DFT results

Calculations on tetragonal (P42/nmc) Hf0.5Zr0.5O2 with N on 3.12% of the anion sites and compensating vacancies on 1.56% of the O sites (clamped to the polar phase's (001) plane at -2% biaxial strain, in its own lowest orientation, one quasi-random Hf16Zr16O61N2 cell) with GGA-PBEsol (remark: not checked against measurements; the tetragonal cell is distorted, and is tetragonal only on average) yield an ε$_{∞}$ (mean) of 5.48.